Computed values

* polar orthorhombic (Pca21) ZrO2 with Cr on 12.5% of the cation sites and compensating vacancies on 3.12% of the O sites, stress-free, one quasi-random Zr28Cr4O62 cell: r2SCAN+rVV10 CN_eff(Cr) 5.8, mean bond length at Cr sites 2.011 Å, CN_eff(Zr) 6.5, mean bond length at Zr sites 2.133 Å, CN_eff(O) 3.3, mean bond length at O sites 2.117 Å
* O-deficient, Cr-doped monoclinic Hf0.5Zr0.5O2 (P21/c), 6.25% of cation sites holding Cr and 1.56% of O sites empty for charge neutrality, stress-free, one quasi-random Hf15Zr15Cr2O63 cell: r2SCAN+rVV10 CN_eff(Cr) 5.3, mean bond length at Cr sites 1.998 Å, CN_eff(Hf) 6.7, mean bond length at Hf sites 2.124 Å, CN_eff(Zr) 6.6, mean bond length at Zr sites 2.132 Å